Compound; Symmetry; System; Method; Remark; Surface energy [J/m²]
(0 0 1) FePdSi2 surface; P2_1, No. 4; 18.7 Å film; r2SCAN; doubtful: it includes the strain energy of another functional's geometry; 1.68
(1 0 0) Co2HfSi2 surface; I4/mmm, No. 139; 3.7 Å film; MACE-MPA-0 (machine-learned potential); -; 2.35